First-principles data

[a learned potential, harmonic, on a structure that the potential relaxed and DFT didn't] Cs3InGa2S6 (C2/c): minimum optical mode frequency at Γ from a machine-learning force field (MLFF, imaginary modes negative) = 24 1/cm, highest zone-centre mode wavenumber from an ML force field neglecting LO/TO splitting = 384 1/cm, phonon ω_min over cell-doubling q (ML potential, < 0 if imaginary) = 12 1/cm, most negative phonon frequency (MLIP, 0 if no imaginary modes) = 0 1/cm, maximum phonon frequency (machine-learning potential) = 387 1/cm, average phonon frequency from a machine-learning interatomic potential = 168 1/cm
[PET-MAD, harmonic (on a structure that the potential relaxed and DFT didn't)] rhombohedral CsNa4PbSb (No. 160): minimum optical mode frequency at Γ from a machine-learning force field (MLFF, imaginary modes negative) = 19 1/cm, highest zone-centre mode wavenumber from an ML force field neglecting LO/TO splitting = 173 1/cm, phonon ω_min over cell-doubling q (ML potential, < 0 if imaginary) = -4 1/cm, maximum phonon frequency (machine-learning potential) = 182 1/cm
[a learned potential, harmonic, on a structure that the potential relaxed and DFT didn't] Ti2AlC MAX phase (P63/mmc): minimum optical mode frequency at Γ from a machine-learning force field (MLFF, imaginary modes negative) = 100 1/cm, highest zone-centre mode wavenumber from an ML force field neglecting LO/TO splitting = 661 1/cm, phonon ω_min over cell-doubling q (ML potential, < 0 if imaginary) = 64 1/cm, most negative phonon frequency (MLIP, 0 if no imaginary modes) = 0 1/cm, maximum phonon frequency (machine-learning potential) = 690 1/cm, average phonon frequency from a machine-learning interatomic potential = 354 1/cm
[a learned potential, harmonic, on a structure that the potential relaxed and DFT didn't] monoclinic LiH3SeO5 (No. 9): minimum optical mode frequency at Γ from a machine-learning force field (MLFF, imaginary modes negative) = 30 1/cm, highest zone-centre mode wavenumber from an ML force field neglecting LO/TO splitting = 3090 1/cm, phonon ω_min over cell-doubling q (ML potential, < 0 if imaginary) = 21 1/cm, most negative phonon frequency (MLIP, 0 if no imaginary modes) = 0 1/cm, maximum phonon frequency (machine-learning potential) = 3108 1/cm, average phonon frequency from a machine-learning interatomic potential = 803 1/cm
[a learned potential, harmonic, on a structure that the potential relaxed and DFT didn't] LiBF4 (I41/a): minimum optical mode frequency at Γ from a machine-learning force field (MLFF, imaginary modes negative) = 59 1/cm, highest zone-centre mode wavenumber from an ML force field neglecting LO/TO splitting = 1167 1/cm, phonon ω_min over cell-doubling q (ML potential, < 0 if imaginary) = 32 1/cm, most negative phonon frequency (MLIP, 0 if no imaginary modes) = 0 1/cm, maximum phonon frequency (machine-learning potential) = 1203 1/cm, average phonon frequency from a machine-learning interatomic potential = 462 1/cm
[PET-MAD, harmonic (on a structure that the potential relaxed and DFT didn't)] hexagonal LiSr(CO3)F (No. 174): minimum optical mode frequency at Γ from a machine-learning force field (MLFF, imaginary modes negative) = 121 1/cm, highest zone-centre mode wavenumber from an ML force field neglecting LO/TO splitting = 1437 1/cm, phonon ω_min over cell-doubling q (ML potential, < 0 if imaginary) = -51 1/cm, most negative phonon frequency (MLIP, 0 if no imaginary modes) = -51 1/cm, maximum phonon frequency (machine-learning potential) = 1542 1/cm
[a learned potential, harmonic, on a structure that the potential relaxed and DFT didn't] orthorhombic SrCaSi (No. 62), element: Sr: minimum optical mode frequency at Γ from a machine-learning force field (MLFF, imaginary modes negative) = 76 1/cm, highest zone-centre mode wavenumber from an ML force field neglecting LO/TO splitting = 244 1/cm, phonon ω_min over cell-doubling q (ML potential, < 0 if imaginary) = 51 1/cm, most negative phonon frequency (MLIP, 0 if no imaginary modes) = 0 1/cm, maximum phonon frequency (machine-learning potential) = 275 1/cm, average phonon frequency from a machine-learning interatomic potential = 154 1/cm
[a learned potential, harmonic, on a structure that the potential relaxed and DFT didn't] hexagonal LuRu3B2 (No. 191): minimum optical mode frequency at Γ from a machine-learning force field (MLFF, imaginary modes negative) = -34 1/cm, highest zone-centre mode wavenumber from an ML force field neglecting LO/TO splitting = 647 1/cm, phonon ω_min over cell-doubling q (ML potential, < 0 if imaginary) = 28 1/cm, most negative phonon frequency (MLIP, 0 if no imaginary modes) = -34 1/cm, maximum phonon frequency (machine-learning potential) = 719 1/cm